The (110) surface of chalcopyrite BeSiAs2 [I-42d] (slab: large) was studied in the study of adsorption in HSE06+D4 (starting from r2SCAN's structures), where its E$_{ads}$ of CO (HSE06+D4) equals -0.92 eV.